reaction of TaCl5 with H2O2 to form Ta(OOH)Cl4 and HCl in the gas phase
functional: CCSD(T)//ωB97X-D3(BJ)
remark: the same calculation in ωB97M-V missed its lab check on activation energies; its basis overbinds saddles with such heavy atoms, so the barrier is probably too low
ΔH‡ (298 K, singlet path, vs. separated reactants): 10.6 kJ/mol

the gas-phase reaction Sb(NMe2)3 + NH3 → Sb(NH2)(NMe2)2 + HNMe2
functional: ωB97M-V//PBE0-D3(BJ)
remark: not checked against measurements; the barrier from the reactants' complex may be much higher
ΔH‡ (298 K), one step, relative to separated reactants: 75.9 kJ/mol
Gibbs free energy of activation at 298 K and 1 bar (one step, relative to separated reactants): 123 kJ/mol
Gibbs free energy of activation at 500 K and 1 bar (one step, relative to separated reactants): 155 kJ/mol
Gibbs free energy of activation at 700 K and 1 bar (one step, relative to separated reactants): 185 kJ/mol

gas-phase reaction ZnMe(NHiPr) → ZnHMe + HN=CMe2
functional: ωB97M-V//PBE0-D3(BJ)
remark: not checked against measurements
ΔH‡_298K for a single step: 159.4 kJ/mol
one-step activation free energy at 298 K and 1 bar: 164 kJ/mol
one-step activation free energy at 500 K and 1 bar: 167 kJ/mol
one-step activation free energy at 700 K and 1 bar: 169 kJ/mol

gas-phase silylation Cu(dmap)2 + SiH4 → Cu(SiH3)(dmap) + Hdmap, Hdmap: 1-dimethylamino-2-propanol, dmap: 1-dimethylamino-2-propoxide
functional: ωB97M-V//ωB97X-D3(BJ)
remark: not checked against measurements; the saddle lies below the separated products
ΔH‡ (298 K, doublet path, vs. separated reactants): 92.3 kJ/mol

gas-phase reaction Zn(C2H5)(dmap) → Zn(C2H5)(CH3) + CH3N(CH3)CH2CHO, dmap: 1-dimethylamino-2-propoxide
functional: rev-vdW-DF2//PBE0-D3(BJ)
remark: the same calculation in ωB97M-V missed its lab check on main-group barriers
activation enthalpy ΔH‡ at 298 K, one step: 182.8 kJ/mol

gas-phase reaction MoO2(acac)2 → MoO2(CH3C(O)CHC(CH2)O) + Hacac, Hacac: acetylacetone (enol), acac: acetylacetonate
functional: rev-vdW-DF2//PBE0-D3(BJ)
remark: the same calculation in ωB97M-V missed its lab check on main-group barriers; the saddle lies below the separated products
activation enthalpy ΔH‡ at 298 K, one step: 150.1 kJ/mol

gas-phase reaction SeEt2 + HF → SeEtF + C2H6
functional: ωB97M(2)//PBE0-D3(BJ)
remark: not checked against measurements; the barrier from the reactants' complex may be much higher
ΔH‡ (298 K), one step, relative to separated reactants: 303.8 kJ/mol

the gas-phase reaction MoOF4 + SiCl(OSiH3)3 → Mo(OSi(OSiH3)3)ClF4, second reactant: a molecular model of a chloride; surface modeled: silica
functional: PW6B95-D3(BJ)//ωB97X-D3(BJ)
remark: not checked against measurements
ΔH‡ (298 K, singlet path, vs. separated reactants): 101.6 kJ/mol

the gas-phase reaction Bi(NEtMe)3 + H2O → Bi(NEtMe)2(OH) + HNEtMe
functional: r²SCAN-D4//PBE0-D3(BJ)
remark: not checked against measurements; the barrier from the reactants' complex may be much higher
ΔH‡ (298 K), one step, relative to separated reactants: -13.6 kJ/mol

WO2Cl2 + SiH4 → WO(SiH3)(OH)Cl2 (addition, gas phase)
functional: PBE0-D3(BJ)//ωB97X-D3(BJ)
remark: not checked against measurements
ΔH‡ (298 K, singlet path, vs. separated reactants): 143.0 kJ/mol

gas-phase formation of Nb(SiH3)(CH3)2Cl2 and CH4 from Nb(CH3)3Cl2 and SiH4 by silylation
functional: CCSD(T)//ωB97X-D3(BJ)
remark: not checked against measurements; its basis overbinds saddles with such heavy atoms, so the barrier is probably too low
ΔH‡ (298 K, singlet path, vs. separated reactants): 98.5 kJ/mol

the gas-phase ligand exchange MoH2Cp2 + Al(CH3)3 → MoH(CH3)Cp2 + AlH(CH3)2
functional: PW6B95-D3(BJ)//ωB97X-D3(BJ)
remark: not checked against measurements
ΔH‡ (298 K, singlet path, vs. separated reactants): 124.4 kJ/mol

the gas-phase reaction SiCl3(NiPr2) → SiCl3(NHiPr) + propene
functional: ωB97M-V//PBE0-D3(BJ)
remark: not checked against measurements
ΔH‡_298K for a single step: 284.9 kJ/mol
one-step activation free energy at 298 K and 1 bar: 281 kJ/mol
one-step activation free energy at 500 K and 1 bar: 279 kJ/mol
one-step activation free energy at 700 K and 1 bar: 277 kJ/mol

reaction of Rh(CH2CHCH2)(CO)2 with HCOOH to form Rh(HCOO)(CO)2 and CH3CHCH2 in the gas phase
functional: ωB97M-V//ωB97X-D3(BJ)
remark: this method missed its lab check on activation energies; part of the path wasn't followed, so the barrier may be higher
ΔH‡ (298 K, singlet path, vs. separated reactants): 68.5 kJ/mol

gas-phase reaction Hf(NMe2)3(NEt2) → HfH(NMe2)3 + EtN=CHMe
functional: ωB97M(2)//PBE0-D3(BJ)
remark: not checked against measurements; the saddle lies below the separated products
ΔH‡_298K for a single step: 156.5 kJ/mol

the gas-phase reaction Li(NMe2) → LiH + MeN=CH2
functional: r²SCAN-D4//PBE0-D3(BJ)
remark: not checked against measurements; the saddle lies below the separated products
ΔH‡_298K for a single step: 85.2 kJ/mol

reaction of Co(CH2CHCH2)(CO)3 with HCOOH to form Co(HCOO)(CO)3 and CH3CHCH2 in the gas phase
functional: ωB97M-V//ωB97X-D3(BJ)
remark: this method missed its lab check on activation energies
ΔH‡ (298 K, singlet path, vs. separated reactants): 116.0 kJ/mol

gas-phase reaction MoF6 + Si(CH3)(OSiH3)3 → Mo(CH3)F5 + SiF(OSiH3)3, second reactant: a molecular model of a methyl; surface modeled: a low-k organosilicate
functional: ωB97M-V//ωB97X-D3(BJ)
remark: not checked against measurements
ΔH‡ (298 K, singlet path, vs. separated reactants): 189.5 kJ/mol

gas-phase reaction HfCl4 + Si(NH2)4 → Hf(NHSi(NH2)3)Cl3 + HCl, second reactant: a molecular model of an amino group; surface modeled: silicon nitride
functional: r²SCAN-D4//ωB97X-D3(BJ)
remark: not checked against measurements; the saddle lies below the separated products; another of the model's groups binds in the highest saddle, which may lie too low
ΔH‡ (298 K, singlet path, vs. separated reactants): -16.1 kJ/mol

the gas-phase reaction SiMe3(NEt2) + H2O → SiMe3(OH) + HNEt2
functional: r²SCAN-D4//PBE0-D3(BJ)
remark: not checked against measurements; the barrier from the reactants' complex may be much higher
ΔH‡ (298 K), one step, relative to separated reactants: 74.0 kJ/mol

the gas-phase reaction In(OEt)3 → In(OH)(OEt)2 + C2H4
functional: r²SCAN-D4//PBE0-D3(BJ)
remark: not checked against measurements
ΔH‡_298K for a single step: 227.0 kJ/mol

gas-phase reaction TaCl4(NHMe) → TaHCl4 + HN=CH2
functional: ωB97M(2)//PBE0-D3(BJ)
remark: not checked against measurements; the saddle lies below the separated products
ΔH‡_298K for a single step: 182.8 kJ/mol

the gas-phase reaction TeH(vinyl) → TeH2 + C2H2
functional: r²SCAN-D4//PBE0-D3(BJ)
remark: not checked against measurements
ΔH‡_298K for a single step: 237.0 kJ/mol

gas-phase oxidative addition Rh(MeCp) + NH3 → RhH(MeCp)(NH2)
functional: ωB97M-V//ωB97X-D3(BJ)
remark: this method missed its lab check on activation energies
ΔH‡(298 K) relative to separated reactants on the triplet surface: 23.8 kJ/mol

gas-phase protolysis Ni(tmeda)Cl2 + HCOOH → Ni(tmeda)(HCOO)Cl + HCl, tmeda: tetramethylethylenediamine
functional: ωB97M-V//ωB97X-D3(BJ)
remark: this method missed its lab check on activation energies; the saddle lies below the separated products
ΔH‡(298 K) relative to separated reactants on the triplet surface: 4.3 kJ/mol

gas-phase ligand exchange Ru(acac)2(CO)2 + SiH2Cl2 → Ru(acac)Cl(CO)2 + SiH2ClOC(CH3)(CHC(CH3)(O)), acac: acetylacetonate
functional: PBE0-D3(BJ)//ωB97X-D3(BJ) (ωB97X-V for some structures)
remark: not checked against measurements
ΔH‡ (298 K, singlet path, vs. separated reactants): 81.0 kJ/mol

gas-phase reaction ZnBr2 + H2S → ZnBr(SH) + HBr
functional: ωB97M-V//PBE0-D3(BJ)
remark: not checked against measurements; the saddle lies below the separated products; the barrier from the reactants' complex may be much higher
ΔH‡ (298 K), one step, relative to separated reactants: 45.1 kJ/mol
Gibbs free energy of activation at 298 K and 1 bar (one step, relative to separated reactants): 82 kJ/mol
Gibbs free energy of activation at 500 K and 1 bar (one step, relative to separated reactants): 108 kJ/mol
Gibbs free energy of activation at 700 K and 1 bar (one step, relative to separated reactants): 133 kJ/mol

gas-phase reaction Rh(allyl)3 + NH3 → Rh(allyl)2(NH2) + propene
functional: r²SCAN-D4//PBE0-D3(BJ)
remark: not checked against measurements; the barrier from the reactants' complex may be much higher
ΔH‡ (298 K), one step, relative to separated reactants: 130.2 kJ/mol

gas-phase reaction TiCl4 + NH3 → TiCl3(NH2) + HCl
functional: r²SCAN-D4//PBE0-D3(BJ)
remark: not checked against measurements; the barrier from the reactants' complex may be much higher
ΔH‡ (298 K), one step, relative to separated reactants: 68.3 kJ/mol

the gas-phase reaction Ta(nBu)Cl4 → TaHCl4 + C4H8, C4H8: 1-butene
functional: r²SCAN-D4//PBE0-D3(BJ)
remark: not checked against measurements; the saddle lies below the separated products
ΔH‡_298K for a single step: 89.4 kJ/mol

gas-phase formation of Al(SiH3)F2 and HF from AlF3 and SiH4 by silylation
functional: r²SCAN-D4//ωB97X-D3(BJ)
remark: not checked against measurements; the saddle lies below the separated products
ΔH‡ (298 K, singlet path, vs. separated reactants): 136.8 kJ/mol

the gas-phase reaction MoO2Br2 + SiF(OH)(OSiH3)2 → MoO2(OSiF(OSiH3)2)Br + HBr, second reactant: a molecular model of a silanol beside a fluoride; surface modeled: silica
functional: ωB97M-V//ωB97X-D3(BJ)
remark: not checked against measurements
ΔH‡ (298 K, singlet path, vs. separated reactants): 35.5 kJ/mol